| Crystal | Symmetry | Functional | Calculated band gap E_g [eV] |
|---|---|---|---|
| Zr3TiO8 | I-42m | evGW0 | 5.89 |